Simulation summary

Q: What does HSE06+D3 give for Mg(SO₃F)₂·2H₂O in No. 2?
A: The theoretical direct band gap is 8.01 eV, the mass density is 2.28 g/cm3 and the energy relative to competing phases is 32 meV per atom.